Q: What does DFT (PBE) give for defect chalcopyrite Ga2MgSe4?
A: The cell volume per atom is 26.4 Å³/atom.

Q: What does DFT (PBE) give for BiGaB2O6 (R-3)?
A: The cell volume per atom is 11.0 Å³/atom.

Q: What does r2SCAN meta-GGA give for AlMnU (Imma)?
A: The cell volume per atom is 17.4 Å³/atom.

Q: What does r2SCAN+U give for PdFe2Li3F12 (I41md)?
A: The cell volume per atom is 11.1 Å³/atom.